Computed values

Mg1 Se1 Te2 Zn2 in P3m1
functional: DFT (r2SCAN)
mean electron effective mass: 0.14 electron masses

In1 Ni2 Pd1 in P4/mmm, +2% biaxial strain in the (001) plane
functional: DFT (r2SCAN)
strain normal to the (001) plane: -2.831 %

Ag2 Cu1 Sn1 in Fm-3m
functional: r2SCAN+rVV10
volume: 17.2 Å³ per atom

In2 Se1 in P63/mmc, at 4 GPa
functional: DFT (r2SCAN)
density of states within about 0.2 eV of the Fermi level: 0.393 states/eV per atom
enthalpy relative to the Pnnm structure: -52.84 meV/atom

Al3 In1 La4 Zn4 in Pm, -1.5% uniaxial strain along [100]
functional: rev-vdW-DF2
density of states within about 0.4 eV of the Fermi level: 0.614 states/eV per atom

Ru3Ge in P63/mmc
functional: PET-OMat-S (machine-learned potential)
volume: 14.1 Å³ per atom

Ga2 In1 in I4/mmm
functional: AM05
calculated band gap: 0.00 eV

In4NP2Sb in Pm
functional: DFT (r2SCAN)
volume: 25.0 Å³ per atom

Hf4 N5 in C2/m
functional: DFT-PBEsol
density of states within about 0.2 eV of the Fermi level: 0.167 states/eV per atom

Bi1 Ga2 O5 in C2/c
functional: DFT (r2SCAN)
density of states within about 0.4 eV of the Fermi level: 0.279 states/eV per atom

Al3 As1 Ga1 P3 in R3m
functional: DFT-PBEsol
formation energy: -0.50 eV per atom

As1 Cu3 in Pm-3n
functional: DFT (r2SCAN)
formation energy: 0.11 eV per atom
observed: As1 Cu3 (phase not stated): formation enthalpy = -2.8 kcal/mol (298 K)